According to r2SCAN meta-GGA, CuGa3As2Te2(001) surface [C2] has a surface energy σ of 0.5 J/m².

At the r2SCAN meta-GGA level, GeAs4O12(110) surface [Pbcn] shows a surface energy σ of 0.5 J/m².

At the r2SCAN meta-GGA level, K4GaAl2Si3O12Br(010) surface [Cc] shows a surface energy σ of 0.9 J/m².

According to r2SCAN meta-GGA, Sr2SF2(0001) surface [P-3m1] has a surface energy σ of 0.5 J/m².

At the r2SCAN meta-GGA level, Sc6Sn2O(20-21) surface [P-3m1] shows a surface energy σ of 1.1 J/m².

At the r2SCAN meta-GGA level, sillenite-type Bi12GeO20(310) surface shows a surface energy σ of 0.6 J/m².

According to DFT (PBEsol), Sc4Zn(40-1) surface [C2/m] has a surface energy σ of 1.3 J/m².

At the r2SCAN meta-GGA level, the (111) surface of Sc4PdZn3 [P4/mmm] shows a surface energy σ of 1.5 J/m².

According to r2SCAN meta-GGA, BaZr(BO3)2(01-18) surface [R-3c] has a surface energy σ of 0.8 J/m².

At the r2SCAN+rVV10 level, Li2BeI4(101) surface [I-42m] shows a surface energy σ of 0.2 J/m².

According to r2SCAN+rVV10, Zn2NI(011) surface [Pnma] has a surface energy σ of 0.6 J/m².

At the r2SCAN+U level, BeCr2O4(201) surface [Pnma] shows a surface energy σ of 2.0 J/m².

According to r2SCAN+rVV10, Tl3BSe2S(011) surface [P21/m] has a surface energy σ of 0.2 J/m².

According to r2SCAN+rVV10, Ca2PBr(0001) surface [R-3m] (remark: may be polar) has a surface energy σ of 1.0 J/m².

According to r2SCAN meta-GGA, BaGa4O7(31-1) surface [C2/c] has a surface energy σ of 1.0 J/m².

According to r2SCAN meta-GGA, the (131) surface of Cr5Si [Cmmm] has a surface energy σ of 2.2 J/m².

At the r2SCAN+rVV10 level, Ta3S4(21-30) surface [P63/m] shows a surface energy σ of 1.1 J/m².

At the r2SCAN meta-GGA level, AuSi(310) surface [Cmcm] shows a surface energy σ of 0.7 J/m².

At the DFT (PBEsol) level, Sc2NiAs(012) surface [P21/m] (non-spin-polarized) shows a surface energy σ of 1.2 J/m².

According to r2SCAN+rVV10, MgZn2Se3(010) surface [Cmc21] has a surface energy σ of 0.5 J/m².

According to r2SCAN meta-GGA, SrRhP(201) surface [P213] has a surface energy σ of 1.1 J/m².

According to r2SCAN meta-GGA, the (111) surface of Ag2CuSbTe4 [I-42m] has a surface energy σ of 0.3 J/m².

At the r2SCAN meta-GGA level, the (110) surface of Sc3AlN [Pm-3m] shows a surface energy σ of 1.9 J/m².

At the r2SCAN meta-GGA level, Sc3PtSi3(102) surface [Pnma] shows a surface energy σ of 1.7 J/m².